DFT results

Rh3Ga4 (R-3m), neutral missing Rh atom (VRh) (14-fold site), Rh-rich case, periodic cell with 28 atoms; r²SCAN; ΔEf: 1.4 eV
InAl3P2Sb2 (R3m); evGW0@r2SCAN; theoretical largest energy gap near the Fermi level: 1.331 eV; theoretical E_gap (HOMO-LUMO): 1.331 eV
NaNdO2 (I4_1/amd); PBEsol; total magnetic moment per atom: 0.8 μB/atom
BaAgSi (Immm), (100) surface, 8.9 Å film; PET-OMat-S (machine-learned potential); E_surf: 0.6 J m-2